First-principles data

When In$_2$F$_3$(110) surface (C2/m) (8.2 Å film) is calculated with MGGAC, the ionization energy is 5.48 eV. We ran r2SCAN on Zn$_3$SeTe$_2$(10$\bar{1}$0) surface (P6$_3$mc) (7.2 Å film) and found that its ionization energy is 5.44 eV.